First-principles data

Calculations on Ge$_2$Sn$_2$Si$_3$C (Amm2) with DFT-r2SCAN (remark: doubtful: the cell and its end members may not have kept one structure) yield a ΔE$_{mix}$ vs. Amm2 Ge$_2$Si$_5$C and Amm2 Ge$_2$Sn$_5$C of -3.029 meV per atom.